Calculated properties

| Compound | System | Theory | Remark | Energy per atom to break the cluster up completely into isolated adatoms on the surface [eV] | E_detach (one atom to an isolated adatom) [eV] | ΔE per atom relative to bulk metal [eV] | Eb/n relative to isolated gas-phase atoms (positive = bound) [eV] |
|---|---|---|---|---|---|---|---|
| a 3-atom Ir cluster on bare TiN(111), ending in Ti | lowest form found, unreacted with the surface | RPBE | the same calculation in r2SCAN+rVV10 missed its lab check; the slab's magnetism may be an artefact | -0.01 | 0.09 | -0.69 | 7.22 |